| Crystal | Space group | Case | Method | Remark | Substitution energy [eV] |
|---|---|---|---|---|---|
| MoSi7C8 | I-4m2 | Ga substituting for Si (site 2 of 2), 1 in 14 | rev-vdW-DF2 | doubtful: it includes the strain energy of another functional's geometry | 0.74 |
| rhombohedral Ti3La4O12 | R-3 | titanium-site manganese (site 2 of 2), 1 in 6 | DFT (PBEsol) | - | 4.30 |